Simulation summary

MnNbTaB<sub>4</sub> (#44) by r2SCAN -> Ta 5d electron count per atom (filled states) 4.0, tantalum 5d band centre (filled states only, Fermi level at zero) -3.65 eV, Nb 4d electron count per atom (filled states) 4.1, niobium 4d band centre (filled states only, Fermi level at zero) -4.46 eV, Mn 3d electron count per atom (filled states) 5.7, manganese 3d band centre (filled states only, Fermi level at zero) -2.82 eV
SnGa<sub>3</sub>Zn (#11) by r2SCAN -> Sn 5s electron count per atom (filled states) 1.3, tin 5s band centre (filled states only, Fermi level at zero) -7.12 eV, Sn 5p electron count per atom (filled states) 2.5, tin 5p band centre (filled states only, Fermi level at zero) -3.45 eV
Ni<sub>3</sub>La<sub>2</sub> (#71) by r2SCAN -> La 5d electron count per atom (filled states) 2.5, lanthanum 5d band centre (filled states only, Fermi level at zero) -2.32 eV, La 4f electron count per atom (filled states) 0.2, lanthanum 4f band centre (filled states only, Fermi level at zero) -1.70 eV, Ni 3d electron count per atom (filled states) 8.8, nickel 3d band centre (filled states only, Fermi level at zero) -1.87 eV
RuCoRbCl<sub>6</sub> (#5) by r2SCAN+U+rVV10 -> Rb 4p electron count per atom (filled states) 6.0, mean energy of the filled rubidium 4p states measured from the valence band edge -10.27 eV, Co 3d electron count per atom (filled states) 7.2, mean energy of the filled cobalt 3d states measured from the valence band edge -4.01 eV, Ru 4d electron count per atom (filled states) 6.6, mean energy of the filled ruthenium 4d states measured from the valence band edge -2.26 eV